Computed values

Within PBEsol, a single Y adatom on Hf(0001) is found to have a d(ad–Hf), shortest, most stable site of 3.08 Å, a height h at the preferred adsorption site, above the top atom of the clean surface of 2.43 Å and an adatom local spin magnetic moment, magnitude, by Hirshfeld analysis at the energetically most favourable site of 0.00 μ_B.